formula & symmetry & case & functional & remark & pair interaction energy (negative = attractive) [eV] \\
\hline
Nb$_{8}$FeS$_{9}$ & R3m & dopants close together & PBEsol & doubtful: the cells may be in different spin or electronic states, so their differences needn't come from the stated change & 0.515 \\
Co$_{6}$Al$_{5}$CdSi$_{3}$ & C2/m & dopants close together & MACE-MPA-0 (machine-learned potential) & - & -0.207 \\
Li$_{4}$Mn$_{2}$Br$_{7}$Cl & Imm2 & dopants far apart & HSEsol & doubtful: it includes the strain energy of another functional's geometry & -0.002 \\
MnMo$_{5}$Ru$_{2}$C$_{4}$N$_{4}$ & Cm & middle impurity pair & r2SCAN & doubtful: the cells may differ in a second way, such as a distortion that only some of them made, so their differences needn't come from the stated change & -0.656 \\
Mg3Ti5BiO15 & P1 & middle pair & HISS & doubtful: it includes the strain energy of another functional's geometry & -0.656 \\
BaNb$_{6}$AgO$_{9}$ & Cm & dopants close together & r²SCAN+D3(BJ) & doubtful: the reference from which the result counts may be unsound & -0.614 \\
Ag3CdBi8S15 & Cm & far pair & r²SCAN+SOC & doubtful: it includes the strain energy of another functional's geometry & 0.146 \\
Zr$_{3}$Ti$_{5}$PN$_{7}$ & P1 & dopants close together & PET-OMAD-S (machine-learned potential) & - & -0.345 \\